DFT results

When HfTiN2 (I41/amd) is calculated with DFT (r2SCAN), the transition temperature T<sub>c</sub> calculated with μ* set to 0.10 is 18 K and the transition temperature T<sub>c</sub> calculated with μ* set to 0.16 is 12 K.

We ran DFT (r2SCAN) on beta-MoGe2 (I4/mmm) and found that its transition temperature T<sub>c</sub> calculated with μ* set to 0.10 is 0.00 K and its transition temperature T<sub>c</sub> calculated with μ* set to 0.16 is 0.00 K.

When Mg3Co2Ga7 (C2/c) is calculated with DFT (PBEsol), the transition temperature T<sub>c</sub> calculated with μ* set to 0.10 is 0.30 K and the transition temperature T<sub>c</sub> calculated with μ* set to 0.16 is 0.00 K.

We ran DFT (r2SCAN) on Mn5Si3-type Si<sub>3</sub>Zr<sub>5</sub> (P6<sub>3</sub>/mcm, no. 193) and found that its transition temperature T<sub>c</sub> calculated with μ* set to 0.10 is 0.00 K and its transition temperature T<sub>c</sub> calculated with μ* set to 0.16 is 0.00 K.

When Hf<sub>5</sub>Sb<sub>3</sub>Zn (P6<sub>3</sub>/mcm, no. 193) is calculated with PBEsol + SOC, the transition temperature T<sub>c</sub> calculated with μ* set to 0.10 is 0.00 K and the transition temperature T<sub>c</sub> calculated with μ* set to 0.16 is 0.00 K.

We ran PBEsol + SOC on ordered ZrSb<sub>0.5</sub>P<sub>0.5</sub> (P6<sub>3</sub>/mmc, no. 194) and found that its transition temperature T<sub>c</sub> calculated with μ* set to 0.10 is 0.00 K and its transition temperature T<sub>c</sub> calculated with μ* set to 0.16 is 0.00 K.

We ran DFT (r2SCAN) on Ge<sub>6</sub>V<sub>6</sub>Y (P6/mmm, no. 191) and found that its transition temperature T<sub>c</sub> calculated with μ* set to 0.10 is 0.00 K and its transition temperature T<sub>c</sub> calculated with μ* set to 0.16 is 0.00 K.

We ran DFT (r2SCAN) on Ga<sub>4</sub>RhSr (Pmma, no. 51) and found that its transition temperature T<sub>c</sub> calculated with μ* set to 0.10 is 0.87 K and its transition temperature T<sub>c</sub> calculated with μ* set to 0.16 is 0.19 K.

We ran DFT (r2SCAN) on C14 Laves phase Mg<sub>2</sub>Yb and found that its transition temperature T<sub>c</sub> calculated with μ* set to 0.10 is 0.00 K and its transition temperature T<sub>c</sub> calculated with μ* set to 0.16 is 0.00 K.

We ran DFT (r2SCAN) on CaRh2B2 (Fddd) and found that its transition temperature T<sub>c</sub> calculated with μ* set to 0.10 is 0.00 K and its transition temperature T<sub>c</sub> calculated with μ* set to 0.16 is 0.00 K.

When In<sub>3</sub>MgSr (I-4m2, no. 119) is calculated with DFT (r2SCAN), the transition temperature T<sub>c</sub> calculated with μ* set to 0.10 is 0.00 K and the transition temperature T<sub>c</sub> calculated with μ* set to 0.16 is 0.00 K.

We ran DFT (r2SCAN) on CsCl-type RuSc and found that its transition temperature T<sub>c</sub> calculated with μ* set to 0.10 is 0.44 K and its transition temperature T<sub>c</sub> calculated with μ* set to 0.16 is 0.00 K.

We ran DFT (r2SCAN) on Ca<sub>2</sub>PdPt<sub>2</sub> (Immm, no. 71) and found that its transition temperature T<sub>c</sub> calculated with μ* set to 0.10 is 0.00 K and its transition temperature T<sub>c</sub> calculated with μ* set to 0.16 is 0.00 K.

We ran DFT (r2SCAN) on HfZn2Sn (P4/mmm) and found that its transition temperature T<sub>c</sub> calculated with μ* set to 0.10 is 0.17 K and its transition temperature T<sub>c</sub> calculated with μ* set to 0.16 is 0.00 K.

When CdI2-type NiTe<sub>2</sub> is calculated with PBEsol + SOC, the transition temperature T<sub>c</sub> calculated with μ* set to 0.10 is 0.58 K and the transition temperature T<sub>c</sub> calculated with μ* set to 0.16 is 0.00 K.

When CrB-type ScSi (Cmcm) is calculated with DFT (r2SCAN), the transition temperature T<sub>c</sub> calculated with μ* set to 0.10 is 0.00 K and the transition temperature T<sub>c</sub> calculated with μ* set to 0.16 is 0.00 K.